Relaxed structures from a DFT study of interstitial H near the interface of HfO2/SiO2 on Si(001)

They can include metastable forms and reference structures, such as a clean host or a free molecule. Learned potentials proposed many of the starting structures, and made any amorphous part.

A periodic cell (H5Hf33O130Si122, charge -1), relaxed in r2SCAN:
290
Lattice="10.8885 0 0 0 10.8885 0 1.0762 -0.3654 37.9438" pbc="T T T"
O 2.863 2.748 0.136
O 8.324 8.128 0.177
Si 4.037 3.878 0.291
Si 9.463 9.289 0.256
Si 1.595 1.761 0.425
Si 1.998 7.064 0.388
Si 4.103 9.397 0.422
Si 7.196 6.998 0.489
Si 7.511 1.816 0.565
Si 9.184 3.592 0.61
Si 0.24 8.168 1.544
Si 2.826 0.067 1.61
Si 8.485 0.035 1.709
Si 5.677 2.797 1.652
Si 3.029 5.478 1.726
Si 5.637 8.213 1.749
Si 8.303 5.403 1.786
Si 0.104 2.781 1.864
Si 4.275 1.389 2.974
Si 9.784 6.806 2.994
Si 1.533 9.545 3.001
Si 1.567 4.17 3.08
Si 4.347 6.816 3.133
Si 7.042 9.587 3.05
Si 9.787 1.303 3.195
Si 6.93 4.118 3.158
Si 5.633 0.038 4.382
Si 2.934 2.746 4.377
Si 8.352 2.716 4.433
Si 0.215 5.502 4.439
Si 2.915 8.2 4.383
Si 8.409 8.175 4.368
Si 0.261 -0.044 4.494
Si 5.648 5.476 4.535
Si 1.615 1.377 5.789
Si 6.989 1.371 5.78
Si 4.259 4.084 5.803
Si 9.738 4.095 5.772
Si 7.066 6.842 5.805
Si 1.574 6.853 5.781
Si 4.291 9.549 5.762
Si 9.743 9.5 5.797
Si 8.367 -0.001 7.106
Si 0.22 2.731 7.125
Si 5.645 2.731 7.135
Si 2.915 5.474 7.128
Si 5.668 8.194 7.131
Si 2.959 0.02 7.156
Si 8.4 5.451 7.158
Si 0.213 8.161 7.161
Si 4.325 1.378 8.522
Si 9.725 1.359 8.469
Si 1.57 4.114 8.487
Si 7.01 4.081 8.495
Si 4.302 6.808 8.486
Si 9.754 6.804 8.535
Si 1.581 9.526 8.498
Si 7.036 9.546 8.499
Si 11.065 -0.024 9.82
Si 8.358 2.701 9.843
Si 2.964 2.781 9.827
Si 5.701 0.018 9.865
Si 5.656 5.443 9.852
Si 11.107 5.437 9.88
Si 2.961 8.174 9.85
Si 8.376 8.174 9.868
Si 1.577 1.371 11.065
Si 9.698 4.07 11.192
Si 1.598 6.812 11.214
Si 7 6.809 11.215
Si 4.365 9.523 11.198
Si 7.04 1.35 11.28
Si 4.328 4.099 11.265
Si 9.718 9.529 11.259
Si 2.974 0.07 12.396
Si 11.08 2.642 12.425
Si 5.687 2.719 12.646
Si 8.349 5.448 12.559
Si 2.978 5.506 12.602
Si 5.692 8.168 12.63
Si 11.121 8.164 12.572
Si 8.343 -0.051 12.688
Si 1.55 4.023 13.709
Si 1.681 9.59 13.752
Si 4.293 1.296 13.92
Si 9.809 1.304 13.918
Si 9.746 6.794 13.917
Si 7.025 4.109 14.017
Si 4.268 6.904 14.053
Si 7.021 9.466 14.152
Si 2.643 2.494 15.064
Si 10.953 5.164 15.062
Si 0.572 0.162 15.178
Si 8.745 2.952 15.161
Si 3.298 8.763 15.226
Si 5.113 10.388 15.232
Si 5.863 5.743 15.316
Si 8.259 7.819 15.448
O 1.58 1.375 15.607
O 9.858 4.065 15.667
O 7.069 6.749 15.767
H 0.856 5.795 16.141
O 3.087 3.283 16.415
O 8.185 2.159 16.476
H 5.385 -0.059 16.631
O 11.229 10.239 16.592
O 5.136 5.376 16.731
O 2.521 8.65 16.7
O 8.949 8.058 16.929
Si 1.313 9.345 17.562
O 6.472 3.484 17.88
Si 7.865 2.662 17.98
Si 2.604 3.323 17.961
O 10.065 5.861 17.96
O 1.076 3.914 18.057
Si 5.322 4.593 18.125
Si 9.822 7.452 18.167
O 11.254 8.203 18.213
O 9.223 3.426 18.479
O 2.693 1.846 18.582
O 3.833 4.169 18.639
Si 10.511 4.438 18.626
O 1.985 10.221 18.744
O 7.465 1.421 18.905
O 5.968 5.497 19.306
Si 2.121 0.722 19.59
O 9.024 7.66 19.592
O 6.723 9.975 19.909
O 0.624 1.238 19.973
Si 7.59 0.449 20.177
O 10.736 4.683 20.196
O 9.19 0.178 20.324
Si 6.411 5.11 20.819
O 2.987 0.563 20.927
Si 10.383 0.962 21.066
O 7.858 4.474 21.105
Si 9.26 7.916 21.18
Hf 6.053 8.72 21.256
O 5.316 4.083 21.464
O 6.403 6.592 21.508
O 10.46 8.856 21.491
O 7.179 1.111 21.58
O 3.328 5.687 21.741
Hf 9.768 4.387 21.828
O 10.006 2.348 21.889
O 4.183 8.182 21.895
O 7.918 8.501 22.001
O 9.378 6.518 22.058
O 2.844 3.115 22.179
O 1.59 7.618 22.158
Si 3.936 4.279 22.254
O 10.896 0.172 22.39
Si 3.057 7.126 22.388
O 5.518 10.168 22.518
Hf 3.16 1.079 22.888
O 11.329 4.731 23.139
Hf 0.715 9.173 23.094
Hf 7.629 6.589 23.295
O 2.584 9.904 23.286
O 5.054 1.927 23.411
Hf 6.646 0.801 23.458
O 1.459 1.746 23.7
O 3.937 4.467 23.933
O 8.885 4.83 23.946
O 6.5 4.995 23.853
Hf 10.381 1.466 24.004
O 8.387 1.982 23.987
O 5.925 7.588 24.02
Hf 4.464 9.167 24.034
O 3.389 7.159 24.059
Hf 1.884 3.675 24.233
O 11.49 7.789 24.636
Hf 10.52 5.961 24.669
O 8.799 7.413 24.73
O 10.529 10.527 24.803
O 6.175 10.145 24.875
O 3.7 0.389 24.968
Hf 7.514 3.591 25.012
Hf 5.067 5.929 24.994
O 10.952 3.032 25.311
O 6.557 1.68 25.518
Hf 4.454 2.335 25.463
O 1.434 5.463 25.459
O 5.63 4.08 26.017
Hf 2.168 7.318 26.002
O 3.741 8.796 25.988
O 2.64 2.99 26.051
O 6.685 6.404 26.373
O 3.804 6.075 26.538
O 9.861 5.986 26.579
Hf 6.688 -0.05 26.692
Hf 8.422 7.501 26.702
O 8.411 9.683 26.7
O 1.293 9.138 26.838
Hf 10.416 10.334 26.837
Hf 3.014 10.569 26.82
O 1.367 0.752 26.88
O 7.998 3.798 26.905
H 5.15 8.684 26.883
O 9.818 1.382 27.07
Hf 0.904 2.702 27.199
O 4.678 0.946 27.306
O 5.852 9.047 27.486
Hf 6.502 4.963 27.9
O 10.068 7.993 27.934
O 1.945 6.915 28.059
O 7.198 1.174 28.239
O 10.35 3.916 28.226
Hf 8.827 2.514 28.371
O 2.15 3.883 28.378
O 4.856 3.799 28.542
Hf 3.4 5.492 28.513
O 8.099 6.2 28.512
Hf 10.019 5.874 28.737
O 2.826 9.739 28.801
O 5.233 6.489 28.875
Hf 0.912 8.551 28.949
O 10.619 10.332 28.924
Hf 5.507 1.92 29.181
O 0.902 1.902 29.372
O 7.27 3.529 29.394
Hf 5.617 8.433 29.473
O 5.325 10.586 29.786
O 3.638 1.566 29.876
O 11.083 7.012 30.104
Hf 2.313 3.052 30.222
O 9.254 1.92 30.274
O 7.336 8.35 30.281
O 2.885 5.211 30.409
Hf 3.468 10.436 30.528
Hf 10.874 0.539 30.587
O 9.528 4.721 30.747
O 4.295 8.519 30.927
O 1.061 9.424 30.872
O 5.818 2.545 31.234
Hf 7.897 3.292 31.372
O 1.916 0.926 31.644
O 1.032 3.761 31.686
Si 7.706 8.488 31.857
Si 10.548 4.577 31.981
O 3.49 3.455 32.07
O 7.047 4.973 32.065
O 9.177 7.942 32.088
Hf 11.174 7.948 32.112
O 9.869 0.121 32.28
O 2.368 7.279 32.316
O 7.444 10.017 32.291
Si 4.813 2.663 32.517
Hf 2.492 5.249 32.471
O 7.807 1.767 32.624
O 11.206 5.899 32.624
O 6.521 7.643 32.676
O 3.188 9.908 32.752
Si 8.391 0.3 32.915
O 4.228 1.196 32.919
Si 2.724 0.546 33.03
O 4.718 6.031 32.961
Hf 4.018 8.024 33.013
O 9.741 3.664 33.087
Si 6.37 6.01 33.066
O 5.422 3.376 33.854
O 11.163 8.769 33.92
O 1.891 0.841 34.343
O 2.425 5.246 34.434
O 8.237 0.117 34.538
O 7.169 5.915 34.486
Si 9.959 3.498 34.745
O 3.389 7.666 34.863
O 11.487 2.95 35.089
O 9.229 7.523 35.228
O 3.465 2.6 35.342
O 8.77 2.557 35.264
O 9.605 4.968 35.303
Si 5.095 2.85 35.38
Si 10.729 8.185 35.353
O 6.179 1.619 35.519
Si 1.933 2.021 35.466
Si 8.455 6.12 35.471
Si 2.411 6.491 35.463
Si 7.792 1.288 35.56
O 11.788 7.019 35.72
O 5.429 3.846 36.629
O 10.792 9.259 36.602
O 1.845 1.321 36.923
O 2.824 5.914 36.925
O 7.824 6.052 36.966
O 8.141 0.814 37.055
H 10.748 3.648 37.225
H 5.829 9.599 37.152
O 4.104 7.89 37.886

A periodic cell (H5Hf33O130Si122, net moment 1 μB), relaxed in r2SCAN:
290
Lattice="10.8885 0 0 0 10.8885 0 1.0762 -0.3654 37.9438" pbc="T T T"
O 2.861 2.734 0.131
O 8.322 8.119 0.182
Si 9.47 9.272 0.25
Si 4.041 3.858 0.275
Si 1.598 1.738 0.406
Si 2.009 7.048 0.365
Si 4.106 9.389 0.402
Si 7.207 6.975 0.482
Si 7.52 1.804 0.558
Si 9.189 3.585 0.592
Si 0.248 8.15 1.531
Si 2.831 0.055 1.6
Si 5.681 2.784 1.641
Si 8.492 0.024 1.701
Si 3.037 5.466 1.709
Si 5.638 8.2 1.728
Si 0.108 2.771 1.841
Si 8.314 5.39 1.785
Si 4.275 1.382 2.964
Si 9.789 6.8 2.987
Si 1.534 9.536 2.987
Si 7.038 9.579 3.033
Si 6.931 4.109 3.147
Si 1.566 4.164 3.059
Si 4.348 6.81 3.117
Si 9.789 1.301 3.183
Si 5.633 0.032 4.372
Si 2.932 2.743 4.365
Si 8.352 2.711 4.43
Si 0.218 5.495 4.43
Si 2.916 8.195 4.375
Si 8.406 8.172 4.358
Si 5.649 5.473 4.523
Si 0.26 10.842 4.482
Si 1.609 1.378 5.779
Si 6.982 1.369 5.772
Si 4.252 4.088 5.792
Si 9.735 4.098 5.766
Si 7.06 6.843 5.795
Si 1.57 6.852 5.773
Si 4.287 9.549 5.754
Si 9.736 9.505 5.785
Si 8.362 0.003 7.106
Si 0.215 2.734 7.124
Si 5.636 2.736 7.129
Si 2.911 5.478 7.127
Si 5.662 8.197 7.13
Si 2.952 0.024 7.151
Si 8.393 5.456 7.155
Si 0.206 8.166 7.154
Si 4.314 1.386 8.517
Si 9.716 1.368 8.47
Si 1.561 4.122 8.485
Si 6.997 4.09 8.49
Si 4.293 6.816 8.487
Si 9.743 6.815 8.53
Si 1.569 9.536 8.492
Si 7.027 9.553 8.498
Si 11.054 -0.015 9.825
Si 8.343 2.714 9.845
Si 2.953 2.791 9.832
Si 5.692 0.031 9.864
Si 11.096 5.45 9.88
Si 5.647 5.453 9.858
Si 2.948 8.188 9.852
Si 8.366 8.183 9.874
Si 1.558 1.388 11.07
Si 9.677 4.093 11.191
Si 1.581 6.829 11.215
Si 6.986 6.823 11.223
Si 4.35 9.544 11.196
Si 7.024 1.366 11.284
Si 4.314 4.112 11.27
Si 9.702 9.543 11.266
Si 2.964 0.095 12.401
Si 11.051 2.663 12.427
Si 2.96 5.523 12.602
Si 8.336 5.47 12.578
Si 5.675 8.189 12.632
Si 11.105 8.18 12.581
Si 8.324 -0.032 12.696
Si 5.674 2.736 12.657
Si 1.515 4.051 13.701
Si 1.665 9.616 13.746
Si 4.274 1.323 13.935
Si 9.779 1.333 13.928
Si 9.726 6.825 13.941
Si 7.009 4.127 14.032
Si 4.248 6.924 14.049
Si 6.994 9.491 14.159
Si 2.612 2.533 15.057
Si 10.93 5.188 15.078
Si 0.554 0.194 15.163
Si 8.722 2.972 15.195
Si 3.272 8.779 15.223
Si 5.086 10.41 15.246
Si 5.843 5.771 15.315
Si 8.23 7.857 15.47
O 1.562 1.403 15.61
O 9.839 4.088 15.686
O 7.051 6.772 15.772
H 0.835 5.814 16.159
O 3.029 3.378 16.383
O 8.167 2.192 16.522
H 5.361 -0.047 16.647
O 11.189 10.254 16.561
O 5.103 5.41 16.721
O 2.479 8.653 16.687
O 8.891 8.119 16.961
Si 1.272 9.365 17.533
Si 2.562 3.41 17.932
O 6.449 3.541 17.897
Si 7.84 2.718 18.018
O 9.996 5.928 17.989
O 1.041 4.006 18.068
Si 5.295 4.65 18.125
Si 9.769 7.521 18.201
O 11.214 8.249 18.222
O 2.631 1.909 18.5
O 9.2 3.483 18.51
O 3.803 4.216 18.632
Si 10.474 4.513 18.645
O 1.949 10.268 18.691
O 7.432 1.501 18.976
O 5.934 5.576 19.29
Si 2.056 0.786 19.49
O 9.006 7.767 19.641
O 11.449 1.291 19.898
O 6.65 10.072 20.007
O 10.71 4.766 20.215
Si 7.522 0.545 20.263
O 9.121 0.262 20.434
O 2.97 0.65 20.808
Si 6.382 5.204 20.803
Si 10.377 1.046 21.056
O 7.824 4.546 21.079
Si 9.2 8.01 21.239
O 5.278 4.173 21.438
Hf 5.986 8.818 21.357
O 6.377 6.678 21.503
O 10.374 8.963 21.611
O 7.074 1.208 21.659
O 3.253 5.786 21.67
Hf 9.713 4.478 21.828
O 10.02 2.434 21.894
O 4.128 8.251 21.891
O 9.317 6.593 22.084
O 7.858 8.587 22.071
O 2.844 3.17 22.155
Si 3.883 4.389 22.189
O 1.535 7.694 22.198
O 11.013 0.293 22.345
Si 3.006 7.205 22.385
O 5.337 10.316 22.591
Hf 3.17 1.06 22.722
O 11.291 4.812 23.15
Hf 0.698 9.26 23.151
O 2.569 10.032 23.177
Hf 7.572 6.652 23.331
Hf 6.574 0.851 23.547
O 4.899 1.97 23.608
O 1.604 1.815 23.716
O 3.828 4.623 23.845
O 6.471 5.011 23.818
O 8.857 4.866 23.949
Hf 10.441 1.544 23.961
O 8.414 1.984 24.011
O 5.87 7.622 24.021
O 3.347 7.245 24.079
Hf 4.377 9.247 24.148
Hf 1.848 3.822 24.171
Hf 10.424 6.035 24.733
O 11.429 7.825 24.669
O 8.717 7.453 24.795
O 10.64 10.608 24.753
O 6.25 10.144 24.882
Hf 7.508 3.608 25.008
Hf 5.046 5.925 24.973
O 3.766 0.279 25.069
O 11.009 3.07 25.265
O 1.374 5.496 25.469
O 6.594 1.668 25.558
Hf 4.546 2.193 25.74
O 2.719 2.997 25.898
O 5.593 4.003 25.924
Hf 2.171 7.318 25.966
O 6.678 6.289 26.333
O 4.108 8.634 26.278
O 3.754 5.98 26.491
O 9.771 5.989 26.608
O 8.583 9.759 26.57
Hf 6.797 -0.215 26.752
Hf 8.305 7.577 26.784
H 4.942 8.391 26.759
Hf 10.509 10.403 26.806
O 1.452 0.774 26.86
O 7.995 3.763 26.905
O 1.3 9.099 26.874
Hf 2.973 10.437 26.852
O 9.92 1.439 27.042
Hf 0.942 2.713 27.165
O 4.712 0.87 27.347
O 6.416 8.814 27.546
Hf 6.506 4.912 27.892
O 9.991 7.943 28.01
O 1.973 6.916 28.064
O 7.272 1.132 28.203
O 10.391 3.915 28.2
O 2.242 3.795 28.317
Hf 8.877 2.497 28.378
O 4.91 3.66 28.451
Hf 3.374 5.482 28.487
O 8.021 6.178 28.549
Hf 9.955 5.855 28.752
O 5.221 6.405 28.841
O 2.783 9.692 28.855
O 10.636 10.328 28.881
Hf 0.857 8.502 28.979
Hf 5.595 1.87 29.206
O 0.928 1.871 29.347
O 7.303 3.476 29.404
Hf 5.773 8.337 29.433
O 5.411 10.48 29.683
O 3.725 1.501 29.893
O 11.077 6.932 30.11
Hf 2.363 2.974 30.198
O 9.284 1.882 30.271
O 2.909 5.112 30.379
O 7.41 8.219 30.372
Hf 3.586 10.358 30.509
Hf 10.907 0.493 30.585
O 9.541 4.668 30.738
O 4.403 8.466 30.903
O 0.946 9.361 30.887
O 5.854 2.499 31.237
Hf 7.931 3.246 31.393
O 1.949 0.86 31.603
O 1.059 3.688 31.651
Si 7.729 8.405 31.948
Si 10.582 4.506 31.955
O 3.508 3.381 32.068
O 7.074 4.928 32.072
Hf 11.179 7.869 32.14
O 9.187 7.838 32.208
O 9.89 0.093 32.276
O 2.4 7.212 32.264
O 7.474 9.95 32.324
Si 4.836 2.597 32.513
Hf 2.52 5.184 32.459
O 7.815 1.708 32.626
O 11.244 5.815 32.619
O 3.209 9.838 32.7
O 6.513 7.589 32.751
Si 8.418 0.25 32.924
O 4.262 1.118 32.892
O 4.729 5.949 32.946
Si 2.749 0.477 32.993
Hf 4.056 7.956 32.97
O 9.761 3.597 33.06
Si 6.379 5.938 33.09
O 5.444 3.317 33.845
O 11.203 8.721 33.929
O 1.923 0.781 34.311
O 2.439 5.199 34.421
O 8.273 0.074 34.548
O 7.189 5.835 34.503
Si 9.982 3.445 34.722
O 3.411 7.618 34.824
O 11.506 2.886 35.063
O 9.255 7.472 35.236
O 3.486 2.541 35.325
O 8.782 2.523 35.252
O 9.642 4.921 35.275
Si 1.954 1.959 35.437
Si 5.113 2.799 35.372
Si 2.437 6.451 35.442
Si 10.754 8.14 35.358
O 6.198 1.571 35.519
Si 8.486 6.063 35.467
Si 7.812 1.25 35.556
O 11.817 6.979 35.729
O 5.439 3.808 36.613
O 10.808 9.226 36.597
O 1.86 1.272 36.902
O 2.863 5.884 36.907
O 7.865 5.996 36.967
O 8.159 0.789 37.056
H 5.83 9.595 37.134
H 10.75 3.642 37.206
O 4.101 7.887 37.871

A periodic cell (H5Hf33O130Si122, net moment 1 μB), relaxed in r2SCAN:
290
Lattice="10.8885 0 0 0 10.8885 0 1.0762 -0.3654 37.9438" pbc="T T T"
O 2.865 2.744 0.139
O 8.324 8.127 0.19
Si 4.044 3.869 0.282
Si 9.47 9.28 0.256
Si 1.601 1.749 0.413
Si 2.005 7.051 0.38
Si 4.104 9.391 0.406
Si 7.207 6.984 0.488
Si 7.52 1.81 0.559
Si 9.191 3.591 0.597
Si 0.246 8.158 1.539
Si 2.832 0.061 1.602
Si 5.683 2.791 1.645
Si 8.491 0.032 1.706
Si 3.038 5.471 1.72
Si 5.638 8.206 1.734
Si 0.108 2.777 1.849
Si 8.314 5.396 1.788
Si 4.277 1.387 2.966
Si 9.788 6.804 2.992
Si 1.535 9.542 2.991
Si 7.039 9.584 3.038
Si 1.567 4.168 3.067
Si 4.35 6.816 3.124
Si 9.79 1.306 3.187
Si 6.933 4.114 3.151
Si 5.633 0.036 4.376
Si 2.933 2.745 4.369
Si 8.354 2.716 4.433
Si 0.218 5.5 4.435
Si 2.917 8.2 4.379
Si 8.406 8.176 4.362
Si 0.261 -0.043 4.486
Si 5.651 5.476 4.528
Si 1.61 1.38 5.782
Si 6.984 1.372 5.775
Si 4.255 4.089 5.794
Si 9.737 4.1 5.769
Si 7.062 6.845 5.799
Si 1.572 6.855 5.776
Si 9.738 9.507 5.788
Si 4.289 9.552 5.757
Si 8.364 0.005 7.107
Si 0.216 2.735 7.126
Si 5.638 2.737 7.132
Si 2.912 5.479 7.128
Si 5.663 8.198 7.132
Si 2.953 0.025 7.154
Si 8.395 5.457 7.158
Si 0.207 8.167 7.157
Si 4.316 1.386 8.518
Si 9.718 1.368 8.471
Si 1.563 4.122 8.485
Si 6.999 4.09 8.493
Si 4.295 6.816 8.488
Si 9.746 6.815 8.532
Si 1.571 9.536 8.495
Si 7.029 9.554 8.498
Si 11.056 -0.015 9.826
Si 8.346 2.713 9.847
Si 2.955 2.791 9.831
Si 5.694 0.03 9.864
Si 11.098 5.449 9.879
Si 5.648 5.452 9.859
Si 2.95 8.185 9.854
Si 8.367 8.184 9.873
Si 1.562 1.387 11.069
Si 9.682 4.091 11.19
Si 1.583 6.825 11.216
Si 6.989 6.823 11.22
Si 4.353 9.541 11.195
Si 7.025 1.363 11.284
Si 4.315 4.109 11.269
Si 9.704 9.541 11.265
Si 2.967 0.093 12.399
Si 11.057 2.66 12.427
Si 2.961 5.516 12.604
Si 8.34 5.469 12.572
Si 5.678 8.185 12.632
Si 11.106 8.177 12.578
Si 8.325 -0.036 12.695
Si 5.673 2.731 12.655
Si 1.522 4.044 13.709
Si 1.668 9.611 13.74
Si 4.276 1.316 13.935
Si 9.782 1.329 13.923
Si 9.73 6.82 13.938
Si 7.011 4.126 14.021
Si 4.251 6.917 14.047
Si 6.996 9.486 14.159
Si 2.613 2.518 15.064
Si 10.934 5.184 15.077
Si 0.552 0.184 15.158
Si 8.722 2.973 15.181
Si 3.272 8.77 15.217
Si 5.086 10.402 15.246
Si 5.846 5.761 15.311
Si 8.231 7.848 15.466
O 1.562 1.388 15.615
O 9.839 4.085 15.681
O 7.05 6.765 15.77
H 0.837 5.809 16.16
O 3.036 3.348 16.398
O 8.152 2.194 16.501
O 11.182 10.235 16.55
H 5.359 -0.056 16.647
O 5.111 5.388 16.717
O 2.473 8.635 16.676
O 8.894 8.103 16.957
Si 1.267 9.349 17.521
Si 2.567 3.389 17.946
O 6.442 3.519 17.918
Si 7.84 2.703 18.005
O 10.006 5.912 17.985
O 1.042 3.979 18.073
Si 5.293 4.637 18.126
Si 9.77 7.503 18.196
O 11.212 8.237 18.221
O 2.657 1.897 18.539
O 9.199 3.469 18.493
O 3.8 4.214 18.635
Si 10.474 4.493 18.64
O 1.95 10.257 18.671
O 7.465 1.463 18.944
O 5.926 5.57 19.291
Si 2.054 0.759 19.495
O 8.999 7.744 19.632
O 11.449 1.277 19.887
O 6.672 10.044 19.963
Si 7.545 0.513 20.233
O 10.694 4.737 20.213
O 9.14 0.224 20.43
O 2.936 0.569 20.831
Si 6.362 5.171 20.803
Si 10.389 1.016 21.055
O 7.8 4.5 21.065
Si 9.178 7.977 21.231
Hf 5.982 8.786 21.297
O 5.254 4.135 21.419
O 6.365 6.638 21.517
O 7.091 1.19 21.619
O 10.34 8.935 21.627
O 3.226 5.737 21.675
Hf 9.682 4.439 21.815
O 10.017 2.396 21.896
O 4.134 8.21 21.863
O 2.804 3.128 22.132
O 9.292 6.556 22.066
O 7.832 8.552 22.052
Si 3.859 4.334 22.176
O 1.539 7.694 22.158
O 11.054 0.269 22.336
Si 3.002 7.172 22.369
O 5.364 10.271 22.541
Hf 3.134 1.017 22.736
O 11.26 4.799 23.121
Hf 0.688 9.229 23.14
Hf 7.563 6.624 23.337
O 2.59 9.955 23.3
Hf 6.57 0.841 23.499
O 4.869 1.933 23.509
O 1.595 1.782 23.74
O 3.828 4.538 23.844
O 6.448 4.985 23.81
O 8.84 4.864 23.948
Hf 10.423 1.518 23.969
O 8.399 1.984 24.003
O 3.345 7.184 24.035
O 5.866 7.599 24.049
Hf 1.804 3.81 24.148
Hf 4.443 9.196 24.124
Hf 10.437 6.031 24.696
O 11.458 7.837 24.671
O 8.753 7.455 24.757
O 6.303 10.121 24.813
O 10.599 10.584 24.755
Hf 7.493 3.601 25.006
Hf 5.007 5.895 24.962
O 3.794 0.295 25.09
O 10.983 3.049 25.251
O 1.386 5.482 25.416
O 6.521 1.686 25.494
Hf 4.481 2.265 25.643
O 2.665 3.043 25.89
O 5.57 4.017 25.95
Hf 2.145 7.313 26.02
O 3.741 8.713 26.026
O 6.701 6.287 26.294
O 3.764 6.021 26.513
O 9.826 5.984 26.581
Hf 6.666 -0.137 26.699
O 8.54 9.724 26.678
Hf 8.381 7.577 26.751
Hf 10.488 10.385 26.816
O 1.505 0.763 26.895
O 7.986 3.766 26.896
H 5.734 8.191 26.927
O 1.319 9.131 26.875
Hf 3.114 10.466 26.927
O 9.941 1.43 27.053
Hf 0.956 2.682 27.166
O 4.619 1.187 27.374
O 6.428 8.636 27.445
Hf 6.538 4.973 27.894
O 10.049 7.935 27.981
O 1.926 6.877 28.064
O 7.224 1.182 28.188
O 10.394 3.905 28.2
O 2.258 3.78 28.332
Hf 8.865 2.49 28.363
O 4.912 3.823 28.542
Hf 3.4 5.47 28.509
O 8.074 6.192 28.528
Hf 10.009 5.853 28.738
O 5.222 6.479 28.835
O 2.8 9.694 28.894
O 10.634 10.322 28.897
Hf 0.877 8.522 28.98
Hf 5.575 1.981 29.164
O 0.933 1.872 29.375
O 7.312 3.513 29.394
Hf 5.73 8.379 29.474
O 5.385 10.467 29.587
O 3.749 1.529 29.942
O 11.081 6.961 30.122
Hf 2.355 2.985 30.22
O 9.272 1.886 30.261
O 2.879 5.15 30.39
O 7.392 8.255 30.363
Hf 3.593 10.397 30.537
Hf 10.902 0.5 30.59
O 9.558 4.681 30.739
O 0.968 9.383 30.899
O 4.419 8.502 30.952
O 5.863 2.54 31.237
Hf 7.934 3.269 31.382
O 1.955 0.877 31.62
O 1.064 3.702 31.68
Si 7.73 8.439 31.941
Si 10.585 4.526 31.968
O 3.518 3.418 32.073
O 7.082 4.957 32.068
Hf 11.183 7.893 32.14
O 9.191 7.88 32.191
O 9.889 0.114 32.287
O 2.407 7.242 32.291
O 7.467 9.985 32.31
Si 4.846 2.63 32.512
Hf 2.52 5.208 32.469
O 7.82 1.739 32.629
O 11.246 5.839 32.625
O 3.222 9.867 32.729
O 6.529 7.615 32.755
Si 8.414 0.278 32.924
O 4.268 1.151 32.895
Si 2.757 0.506 33.01
O 4.738 5.981 32.962
Hf 4.052 7.979 33.018
O 9.761 3.623 33.073
Si 6.39 5.964 33.09
O 5.448 3.344 33.852
O 11.204 8.734 33.938
O 1.926 0.807 34.325
O 2.437 5.217 34.433
O 8.26 0.092 34.546
O 7.192 5.852 34.507
Si 9.982 3.464 34.732
O 3.406 7.632 34.862
O 11.508 2.911 35.075
O 9.252 7.49 35.24
O 8.788 2.535 35.263
O 3.487 2.568 35.333
O 9.64 4.938 35.291
Si 1.956 1.986 35.448
Si 5.115 2.824 35.377
Si 10.751 8.155 35.365
O 6.197 1.594 35.525
Si 8.485 6.081 35.475
Si 2.426 6.459 35.464
Si 7.81 1.266 35.56
O 11.808 6.99 35.744
O 5.441 3.828 36.623
O 10.806 9.24 36.605
O 1.861 1.293 36.91
O 2.848 5.883 36.926
O 7.859 6.013 36.973
O 8.156 0.797 37.058
H 5.827 9.593 37.136
H 10.755 3.649 37.214
O 4.099 7.886 37.88
